Computed values

## chalcopyrite CdSnP2 (I-42d), Au substituting for Cd, 1 in 8
HSE06 results
substitution energy E_sub: 1.40 eV

## NiWSi (Pnma), (001)-oriented surface, 3.5 Å film
HISS results
remark: doubtful: it includes the strain energy of another functional's geometry
surface energy σ: 2.79 J m⁻²

## AuYSi (P63mc), neutral Au-site vacancy, 24-atom cell, from the pure elements
PET-OMat-S (machine-learned potential) results
defect formation enthalpy ΔH_f: 1.85 eV

## Zn8N4HF3 (C222)
r2SCAN results
remark: doubtful: the cell and its end members may not have kept one structure
mixing enthalpy with respect to I41/amd Zn2NF and I41/amd Zn2NH: -5.537 meV per atom